DFT results

LiMoOsAl [F-43m] ((001) plane strained biaxially by -1.2%) was studied in PBEsol, where its softest optical mode frequency at q = 0 (negative if unstable) equals 190.8 1/cm.

Within PBEsol, Pd2CuSn [I4/mmm] (-1.5% biaxial strain in the (010) plane) is found to have a softest optical mode frequency at q = 0 (negative if unstable) of 100.8 1/cm.

CaLaAuCu [P3m1] was studied in PBEsol, where its softest optical mode frequency at q = 0 (negative if unstable) equals 63.66 1/cm, its phonon-limited basal-plane resistivity at 300 K equals 51.63 μΩ·cm, its e-ph resistivity at 300 K (I ∥ c) equals 56.59 μΩ·cm, its total EPC strength λ equals 0.497 and its conduction-electron mean free path at 300 K equals 3.424 nm.

BaZnGe [P63/mmc] (+1.6% biaxial strain in the (0001) plane) was studied in r2SCAN, where its softest optical mode frequency at q = 0 (negative if unstable) equals 65.13 1/cm.

Within r2SCAN, Pb2SnSe2Te [P-3m1] ((10-10) plane strained biaxially by +3%) is found to have a softest optical mode frequency at q = 0 (negative if unstable) of -64.24 1/cm.

diyttrium triselenide [P-3m1] was studied in PBEsol, where its softest optical mode frequency at q = 0 (negative if unstable) equals 76.35 1/cm, its average high-frequency dielectric constant equals 8.992 and its directionally averaged long-wavelength refractive index equals 2.999.

HfTe2 [R-3m] was studied in rVV10, where its softest optical mode frequency at q = 0 (negative if unstable) equals 17.52 1/cm.

TaPt [Pmma] was studied in PBEsol, where its softest optical mode frequency at q = 0 (negative if unstable) equals 68.47 1/cm, its total EPC strength λ equals 0.421 and its conduction-electron mean free path at 300 K equals 5.949 nm.

Within PBEsol, SrPbWO6 [P312] is found to have a softest optical mode frequency at q = 0 (negative if unstable) of 16.50 1/cm, an average high-frequency dielectric constant of 5.207 and a directionally averaged long-wavelength refractive index of 2.282.

Ta2ZrWC3 [R3m] was studied in PET-OMat-S (machine-learned potential), where its softest optical mode frequency at q = 0 (negative if unstable) equals 47.90 1/cm.

Within r2SCAN, CuAu-type CGSe is found to have a softest optical mode frequency at q = 0 (negative if unstable) of 65.28 1/cm.

Within MACE-MPA-0 (machine-learned potential), Mg3Cd3Se2Te4 [P3m1] is found to have a softest optical mode frequency at q = 0 (negative if unstable) of 19.64 1/cm.

Within MACE-MPA-0 (machine-learned potential), Ta2Se3 [P21/m] (+2.4% biaxial strain in the (100) plane, other dimensions held) is found to have a softest optical mode frequency at q = 0 (negative if unstable) of 58.47 1/cm.

Within HSE06, Ti2W [I4/mmm] ((001) plane strained biaxially by +1.5%) is found to have a softest optical mode frequency at q = 0 (negative if unstable) of 132.4 1/cm.

Within PET-OMat-S (machine-learned potential), SrC2N2Se2 [C2/c] is found to have a softest optical mode frequency at q = 0 (negative if unstable) of 47.23 1/cm.

Within r2SCAN, ordered MgS0.6Se0.4 [Cm] ((001) plane strained biaxially by -2.4%) is found to have a softest optical mode frequency at q = 0 (negative if unstable) of 63.66 1/cm, an average high-frequency dielectric constant of 3.986 and a directionally averaged long-wavelength refractive index of 1.997.

Within PET-MAD-S 1.6 (machine-learned potential), HfPt2Ga [P63/mmc] is found to have a softest optical mode frequency at q = 0 (negative if unstable) of 58.56 1/cm.

NbPd4 [I4/m] was studied in r2SCAN, where its softest optical mode frequency at q = 0 (negative if unstable) equals 130.6 1/cm.

Within r2SCAN, L12-ordered Fe3Pt ((111) plane strained biaxially by +3%) is found to have a softest optical mode frequency at q = 0 (negative if unstable) of 138.9 1/cm.

Within PBEsol, Sc4HfCd [P4/mmm] is found to have a softest optical mode frequency at q = 0 (negative if unstable) of 56.75 1/cm, a phonon-limited basal-plane resistivity at 300 K of 60.56 μΩ·cm, an e-ph resistivity at 300 K (I ∥ c) of 149.4 μΩ·cm, a total EPC strength λ of 0.570 and a conduction-electron mean free path at 300 K of 2.101 nm.

Within MACE-MPA-0 (machine-learned potential), Fe3In [Pm-3m] is found to have a softest optical mode frequency at q = 0 (negative if unstable) of 104.6 1/cm.

Within r2SCAN, ZnBe4Se2Te3 [I-4m2] is found to have a softest optical mode frequency at q = 0 (negative if unstable) of 56.48 1/cm.

CS14 [R-3m] was studied in vdW-DF-cx, where its softest optical mode frequency at q = 0 (negative if unstable) equals 42.87 1/cm.

Ti2MoPt [Fm-3m] was studied in r2SCAN, where its softest optical mode frequency at q = 0 (negative if unstable) equals 185.3 1/cm.